Computed values

optB86b-vdW gives tetragonal ZrHfCu (space group I4mm) (remark: doubtful: it includes the strain energy of another functional's geometry) a total energy with respect to the P4/nmm structure of -2.49 meV/atom.